We ran ωB97M-V//PBE0-D3(BJ) on the gas-phase reaction Pt(iPr-amd)2 → Pt(iPr-amd) + iPr-amd (iPr-amd: N,N'-diisopropylacetamidinato) (remark: not checked against measurements) and found that its bond dissociation enthalpy (BDE) at 298 K is 439.8 kJ mol⁻¹, its ΔG (298 K, 1 bar) is 366 kJ mol⁻¹, its ΔG (500 K, 1 bar) is 315 kJ mol⁻¹ and its ΔG (700 K, 1 bar) is 266 kJ mol⁻¹. When the gas-phase reaction SiCl4(PH3) → SiCl4 + PH3 is calculated with ωB97M(2)//PBE0-D3(BJ) (remark: not checked against measurements; a ligand is only loosely held), the bond dissociation enthalpy (BDE) at 298 K is 1.8 kJ mol⁻¹. We ran r2SCAN-D4//PBE0-D3(BJ) on the gas-phase reaction ZnMe(dmp) → ZnMe + dmp (dmp: 3-dimethylaminopropyl) (remark: not checked against measurements) and found that its bond dissociation enthalpy (BDE) at 298 K is 303.2 kJ mol⁻¹. We ran ωB97M(2)//PBE0-D3(BJ) on the gas-phase reaction Ni(CO)3(py) → Ni(CO)2(py) + CO (py: pyridine) (remark: this method missed its lab check) and found that its bond dissociation enthalpy (BDE) at 298 K is 135.9 kJ mol⁻¹. When the gas-phase reaction TaO(OMe)3 → TaO(OMe)2 + OMe is calculated with PBE0-D3(BJ) (remark: not checked against measurements), the bond dissociation enthalpy (BDE) at 298 K is 458.0 kJ mol⁻¹ and the ΔrS(298 K, 1 bar) is 185 J/(mol K). We ran PBE0-D3(BJ) on the gas-phase reaction Ir(hfac)(cod) → Ir(cod) + hfac (cod: 1,5-cyclooctadiene, hfac: hexafluoroacetylacetonato) (remark: not checked against measurements) and found that its bond dissociation enthalpy (BDE) at 298 K is 514.6 kJ mol⁻¹ and its ΔrS(298 K, 1 bar) is 235 J/(mol K). When the gas-phase reaction ZnH(NMe2) → ZnH + NMe2 is calculated with ωB97M-V//PBE0-D3(BJ) (remark: not checked against measurements), the bond dissociation enthalpy (BDE) at 298 K is 289.9 kJ mol⁻¹, the ΔG (298 K, 1 bar) is 242 kJ mol⁻¹, the ΔG (500 K, 1 bar) is 210 kJ mol⁻¹ and the ΔG (700 K, 1 bar) is 178 kJ mol⁻¹. We ran PBE0-D3(BJ) on the gas-phase reaction LaCp2(OEt) → LaCp2 + OEt (remark: not checked against measurements) and found that its bond dissociation enthalpy (BDE) at 298 K is 445.0 kJ mol⁻¹ and its ΔrS(298 K, 1 bar) is 151 J/(mol K). When the gas-phase reaction SeMe(hmds) → SeMe + hmds (hmds: bis(trimethylsilyl)amido) is calculated with ωB97M-V//PBE0-D3(BJ) (remark: not checked against measurements), the bond dissociation enthalpy (BDE) at 298 K is 257.4 kJ mol⁻¹, the ΔG (298 K, 1 bar) is 198 kJ mol⁻¹, the ΔG (500 K, 1 bar) is 158 kJ mol⁻¹ and the ΔG (700 K, 1 bar) is 119 kJ mol⁻¹. We ran ωB97M(2)//PBE0-D3(BJ) on the gas-phase reaction GeCl2(NH2)2 → GeCl2(NH2) + NH2 (remark: not checked against measurements) and found that its bond dissociation enthalpy (BDE) at 298 K is 366.4 kJ mol⁻¹. When the gas-phase reaction Si(NMe2)3(NEtMe) → Si(NMe2)3 + NEtMe is calculated with PBE0-D3(BJ) (remark: not checked against measurements), the bond dissociation enthalpy (BDE) at 298 K is 390.1 kJ mol⁻¹ and the ΔrS(298 K, 1 bar) is 228 J/(mol K). We ran r2SCAN-D4//PBE0-D3(BJ) on the gas-phase reaction AlMe2Et → AlMe2 + Et (remark: not checked against measurements) and found that its bond dissociation enthalpy (BDE) at 298 K is 291.5 kJ mol⁻¹. We ran PBE0-D3(BJ) on the gas-phase reaction Sn(iPrCp)2 → Sn(iPrCp) + iPrCp (remark: not checked against measurements) and found that its bond dissociation enthalpy (BDE) at 298 K is 261.2 kJ mol⁻¹ and its ΔrS(298 K, 1 bar) is 223 J/(mol K). We ran ωB97M(2)//PBE0-D3(BJ) on the gas-phase reaction AsH2(NiPr2) → AsH2 + NiPr2 (remark: not checked against measurements) and found that its bond dissociation enthalpy (BDE) at 298 K is 221.7 kJ mol⁻¹. We ran r2SCAN-D4//PBE0-D3(BJ) on the gas-phase reaction HfCl3(NEt2) → HfCl3 + NEt2 (remark: not checked against measurements) and found that its bond dissociation enthalpy (BDE) at 298 K is 379.5 kJ mol⁻¹. We ran r2SCAN-D4//PBE0-D3(BJ) on the gas-phase reaction InMe2(OAc) → InMe2 + OAc (remark: not checked against measurements) and found that its bond dissociation enthalpy (BDE) at 298 K is 411.3 kJ mol⁻¹. When the gas-phase reaction MoCl5I → MoCl5 + I is calculated with CCSD(T)//PBE0-D3(BJ), the bond dissociation enthalpy (BDE) at 298 K is -6.2 kJ mol⁻¹. When the gas-phase reaction YCl2Br → YCl2 + Br is calculated with ωB97M-V//PBE0-D3(BJ) (remark: not checked against measurements), the bond dissociation enthalpy (BDE) at 298 K is 446.3 kJ mol⁻¹, the ΔG (298 K, 1 bar) is 409 kJ mol⁻¹, the ΔG (500 K, 1 bar) is 382 kJ mol⁻¹ and the ΔG (700 K, 1 bar) is 355 kJ mol⁻¹. We ran PBE0-D3(BJ) on the gas-phase reaction MoO2Cl2(OMe2) → MoO2Cl2 + Me2O (remark: this method missed its lab check) and found that its bond dissociation enthalpy (BDE) at 298 K is 38.8 kJ mol⁻¹ and its ΔrS(298 K, 1 bar) is 152 J/(mol K). We ran CCSD(T)//PBE0-D3(BJ) on the gas-phase reaction Ca(NMe2)2 → Ca(NMe2) + NMe2 (remark: not checked against measurements) and found that its bond dissociation enthalpy (BDE) at 298 K is 263.5 kJ mol⁻¹. When the gas-phase reaction SiCl(OiPr)3 → Si(OiPr)3 + Cl is calculated with CCSD(T)//PBE0-D3(BJ), the bond dissociation enthalpy (BDE) at 298 K is 503.9 kJ mol⁻¹. We ran r2SCAN-D4//PBE0-D3(BJ) on the gas-phase reaction Sb(nPr)3 → Sb(nPr)2 + nPr and found that its bond dissociation enthalpy (BDE) at 298 K is 213.3 kJ mol⁻¹. We ran PBE0-D3(BJ) on the gas-phase reaction Ru(C6H6)(C4H6) → Ru(C4H6) + C6H6 (C4H6: butadiene) (remark: not checked against measurements) and found that its bond dissociation enthalpy (BDE) at 298 K is 295.8 kJ mol⁻¹ and its ΔrS(298 K, 1 bar) is 175 J/(mol K). We ran ωB97M(2)//PBE0-D3(BJ) on the gas-phase reaction TiMe(NMe2)3 → TiMe(NMe2)2 + NMe2 (remark: not checked against measurements) and found that its bond dissociation enthalpy (BDE) at 298 K is 353.7 kJ mol⁻¹. We ran r2SCAN-D4//PBE0-D3(BJ) on the gas-phase reaction TaMe → Ta + Me (remark: spin-orbit coupling is treated only roughly) and found that its bond dissociation enthalpy (BDE) at 298 K is 220.0 kJ mol⁻¹. We ran ωB97M(2)//PBE0-D3(BJ) on the gas-phase reaction ZrCl2(NH2)2 → ZrCl2(NH2) + NH2 (remark: not checked against measurements) and found that its bond dissociation enthalpy (BDE) at 298 K is 414.4 kJ mol⁻¹. When the gas-phase reaction MoCl5(NCMe) → MoCl5 + MeCN (NCMe: acetonitrile) is calculated with ωB97M-V//PBE0-D3(BJ) (remark: this method missed its lab check), the bond dissociation enthalpy (BDE) at 298 K is 58.2 kJ mol⁻¹, the ΔG (298 K, 1 bar) is 14 kJ mol⁻¹, the ΔG (500 K, 1 bar) is -18 kJ mol⁻¹ and the ΔG (700 K, 1 bar) is -50 kJ mol⁻¹. When the gas-phase reaction ZrCl3(Me-amd) → ZrCl2(Me-amd) + Cl (Me-amd: N,N'-dimethylacetamidinato) is calculated with ωB97M-V//PBE0-D3(BJ) (remark: not checked against measurements), the bond dissociation enthalpy (BDE) at 298 K is 460.5 kJ mol⁻¹, the ΔG (298 K, 1 bar) is 424 kJ mol⁻¹, the ΔG (500 K, 1 bar) is 398 kJ mol⁻¹ and the ΔG (700 K, 1 bar) is 373 kJ mol⁻¹. When the gas-phase reaction Zr(tBu)Cl3 → ZrCl3 + tBu is calculated with ωB97M(2)//PBE0-D3(BJ) (remark: not checked against measurements), the bond dissociation enthalpy (BDE) at 298 K is 258.5 kJ mol⁻¹. We ran CCSD(T)//PBE0-D3(BJ) on the gas-phase reaction Ti(OMe)4(NH2Me) → Ti(OMe)4 + MeNH2 (remark: not checked against measurements) and found that its bond dissociation enthalpy (BDE) at 298 K is 65.6 kJ mol⁻¹. When the gas-phase reaction Y(MeCp)3 → Y(MeCp)2 + MeCp is calculated with ωB97M(2)//PBE0-D3(BJ) (remark: not checked against measurements), the bond dissociation enthalpy (BDE) at 298 K is 393.2 kJ mol⁻¹. We ran ωB97M(2)//PBE0-D3(BJ) on the gas-phase reaction GeH4 → GeH3 + H and found that its bond dissociation enthalpy (BDE) at 298 K is 356.0 kJ mol⁻¹.